V2WSi2, (100) film, about 10 Å thick (on the ordered crystal's own axes), with Ta for the outermost V
functional: rev-vdW-DF2
electron work function: 4.6 eV

Zr2TiSnTe8 (P2/m), freestanding sheet, 2L
functional: DFT-LDA
electron work function: 5.3 eV

(11-20)-oriented SrYPt2P2 surface (P-3m1), t_film = 6.1 Å
functional: DFT-LDA
electron work function: 4.0 eV

(11-20)-oriented Nb4AgSnC2 surface (P-6m2), t_film = 4.8 Å
functional: r²SCAN
electron work function: 4.0 eV

(110)-oriented Sc2TiZn3 surface (P4/mmm), t_film = 9.1 Å
functional: GGA-PBEsol
electron work function: 3.9 eV

(010)-oriented In4Sn5 surface (C2/m), t_film = 9.6 Å
functional: GGA-PBEsol
electron work function: 4.0 eV

(100)-oriented Sr2PtZn surface (P21/m), t_film = 5.8 Å
functional: GGA-PBEsol
electron work function: 3.0 eV

SrAu2AgGe, (010) film, about 9 Å thick ({100} on the underlying tetragonal axes)
functional: optB86b-vdW
electron work function: 3.8 eV

(001)-oriented CrIrCo2 surface (Cmcm), t_film = 6.0 Å
functional: GGA-PBEsol
remark: doubtful
electron work function: 5.2 eV

(100)-oriented ScRuPtSn surface (I-4m2), t_film = 4.3 Å
functional: HISS
electron work function: 3.6 eV

Sr2Ni3, slab cut parallel to the (100) plane, thickness ≈ 8 Å, Ba substituted for the outermost Sr
functional: GGA-PBEsol
electron work function: 2.4 eV

(001)-oriented Hf2NiC surface (Cmcm), t_film = 6.7 Å
functional: HSE
electron work function: 3.3 eV

VFeGa, slab cut parallel to the (110) plane, thickness ≈ 10 Å, In substituted for the outermost Ga
functional: vdW-DF2
electron work function: 4.6 eV

(010)-oriented NbW3Mo6 surface (P21/m), t_film = 8.9 Å
functional: r²SCAN
electron work function: 4.7 eV

(110)-oriented Mg4ScZn5 surface (P4/mmm), t_film = 9.2 Å
functional: HSE
electron work function: 3.8 eV

(11-20)-oriented TaNb2VC2 surface (P3m1), t_film = 4.6 Å
functional: rev-vdW-DF2
remark: doubtful
electron work function: 3.6 eV

MnP-type NiSi (Pnma), (001) surface, 11.0 Å film
functional: r²SCAN
electron work function: 4.5 eV
lab value: NiSi (Pnma): work function 4.84 eV (approximate value)

Pt3Cu, slab cut parallel to the (110) plane, ~10 Å thick ({100} of the parent cubic lattice), outermost Pt replaced by Ti
functional: HSE
electron work function: 4.0 eV

(100)-oriented LaIr2In2 surface (I4/mmm), t_film = 6.4 Å
functional: BEEF-vdW
electron work function: 4.2 eV

ScTiN (Pnma), (100) surface, 10.6 Å film
functional: DFT-LDA
remark: doubtful: the cells may differ in a second way, such as a distortion that only some of them made, so their differences needn't come from the stated change
electron work function: 3.4 eV

(100)-oriented LaIrSn3 surface (I4mm), t_film = 4.8 Å
functional: GGA-PBEsol
electron work function: 4.1 eV

(100)-oriented Pd2Zn3Al2 surface (C2/m), t_film = 8.7 Å
functional: TASK
electron work function: 4.3 eV

ordered Sb2Se0.5Te2.5, neutral antimony antisite on the tellurium site (Sb_Te) (site 1 of 3) in a sheet, periodic cell with 20 atoms
functional: GGA-PBEsol
remark: doubtful
electron work function: 5.0 eV

(100)-oriented ordered Ta0.875Nb0.125 surface (I4/mmm), t_film = 7.0 Å
functional: DFT-LDA
electron work function: 4.5 eV